Simulation summary

| compound | system | functional | remark | E(0/-1) − E<sub>v</sub>, m-HfO<sub>2</sub> [eV] |
|---|---|---|---|---|
| O vacancy with added H and F near the interface of monoclinic HfO2(001) on amorphous SiO2 | 0.2 Å from interface 1 in m-HfO<sub>2</sub> | r2SCAN | one site in one model; one charge is only metastable; includes a wider rearrangement of the stack; the same calculation in HSE06 missed its lab check | 4.69 |